* Na2ZnGe2S6 in Cc, #9: r²SCAN+rVV10 calculated min. direct gap 2.76 eV [observed: band gap = 3.25 eV]
* Na2CdGe2Se6 in Cc, #9, on the r2SCAN+rVV10 structure: G0W0 from r²SCAN calculated min. direct gap 3.04 eV